Calculated properties

compound	case	method	remark	lower principal strain of the electrode to fit the film (positive if tensile) [%]	higher principal strain of the electrode to fit the film (positive if tensile) [%]
a shorted capacitor of wurtzite Al0.67Sc0.33N (0001) between Pt(111) electrodes	8 cation planes thick, ordered alloy with zigzag chains of the rarer cation, fcc Pt strained to fit the film, single domain	r2SCAN+rVV10	not checked against measurements	1.3	1.8
a shorted capacitor of polar (Pca21) HfO2 (001) between N-ended VN(111) electrodes	8 cation planes thick, rock-salt VN strained to fit the film, abrupt single-domain model, polarization counted from cubic fluorite	r2SCAN+rVV10	not checked against measurements	3.8	4.1
polar orthorhombic HfO<sub>2</sub>(001) thin film (space group Pca2_1) with silicon-terminated WSi<sub>2</sub>(001) top and bottom electrodes shorted together	8 cation planes thick, tetragonal WSi2 strained to fit the film, abrupt single-domain model, polarization counted from cubic fluorite	r2SCAN+rVV10	not checked against measurements	-1.1	3.0
a shorted capacitor of wurtzite Al0.67Sc0.33N (0001) between V(001) electrodes	8 cation planes thick, ordered alloy with zigzag chains of the rarer cation, bcc V strained to fit the film, single domain	r2SCAN+rVV10	not checked against measurements	-5.4	-1.2
P4mm PbTiO<sub>3</sub>(001) ferroelectric capacitor with RuO<sub>2</sub>-terminated SrRuO<sub>3</sub>(001) top and bottom electrodes in short circuit	PbO-terminated film of 9 cation planes, cubic perovskite SrRuO<sub>3</sub> electrodes coherently strained to the film, sharp interfaces, monodomain	r2SCAN+rVV10	not checked against measurements	-1.0	-1.0
short-circuited Hf(0001)/HfO<sub>2</sub>(001)/Hf(0001) capacitor with a polar Pca2_1 film	8 cation monolayers, misfit taken up by straining the hcp Hf, atomically abrupt interfaces, no domain walls, polarization referred to the cubic fluorite structure	r2SCAN+rVV10	not checked against measurements	-5.6	-5.3
a shorted capacitor of wurtzite Al0.67Sc0.33N (0001) between Al-ended RuAl(001) electrodes	8 cation planes thick, ordered alloy with zigzag chains of the rarer cation, CsCl-type RuAl strained to fit the film, abrupt single-domain model	r2SCAN+rVV10	not checked against measurements	-5.5	-1.3
RhAl(110)/Pca2_1-HfO<sub>2</sub>(001)/RhAl(110) heterostructure under short-circuit boundary conditions	MFM stack with abrupt interfaces, single-domain FE of 8 cation layers, CsCl-type RhAl strained to the FE lattice, P counted from nonpolar cubic fluorite	r2SCAN+rVV10	not checked against measurements	1.3	3.2
a shorted capacitor of polar (Pca21) Hf0.5Zr0.5O2 (111) between Ti(0001) electrodes	6 cation planes thick, ordered alloy, hcp Ti strained to fit the film, abrupt single-domain model, polarization counted from cubic fluorite	r2SCAN+rVV10	not checked against measurements	-7.9	-5.4
metal-ferroelectric-metal stack of (111)-oriented Pca2_1 Hf<sub>0.5</sub>Zr<sub>0.5</sub>O<sub>2</sub> and Mo(111) electrodes at zero bias	6 cation layers, ordered cation arrangement, mismatch taken up by straining the bcc Mo, abrupt interfaces, no domain walls, P = 0 taken at cubic fluorite	r2SCAN+rVV10	not checked against measurements	-7.2	-4.8
short-circuited TaC(111)/Pca2_1-Hf<sub>0.5</sub>Zr<sub>0.5</sub>O<sub>2</sub>(001)/TaC(111) heterostructure with each electrode terminated by its Ta plane	t<sub>FE</sub> = 8 cation layers, ordered cations, B1-TaC strained to the FE lattice, abrupt monodomain model, P vs. cubic fluorite	r2SCAN+rVV10	not checked against measurements	-4.1	-3.8
wurtzite GaN(0001) capacitor with short-circuited Ir(111) electrodes	8 cation layers thick, fcc Ir strained to match the film, abrupt interfaces, single domain	r2SCAN+rVV10	not checked against measurements	1.3	1.3
FE BaTiO<sub>3</sub> (tetragonal, P4mm, (001) orientation) between the Ru-terminated faces of two RuAl(001) electrodes shorted together	film: 17 cation layers, termination: TiO<sub>2</sub>, electrodes: RuAl (CsCl prototype) strained to the film, model: abrupt single-domain	r2SCAN+rVV10	not checked against measurements	-5.9	-5.9
a shorted capacitor of wurtzite Ga0.67Sc0.33N (0001) between Ti-ended TiN(111) electrodes	8 cation planes thick, ordered alloy with zigzag chains of the rarer cation, rock-salt TiN strained to fit the film, single domain	r2SCAN+rVV10	not checked against measurements	-4.1	-4.1
capacitor at V = 0 (film: wurtzite Al<sub>0.75</sub>Sc<sub>0.25</sub>N (0001), both electrodes: TaN (111) with Ta termination)	8 cation planes in the film, cation-ordered with zigzag chains of the minority species, lattice mismatch taken up by straining the rock-salt TaN, sharp-interface monodomain model	r2SCAN+rVV10	not checked against measurements	3.4	4.1
ferroelectric t-PbTiO<sub>3</sub>(001) (P4mm) between (001)-oriented platinum plates with no voltage across them	25 cation planes thick, ending in PbO, fcc Pt strained to fit the film, abrupt single-domain model	r2SCAN+rVV10	not checked against measurements	-1.4	-1.4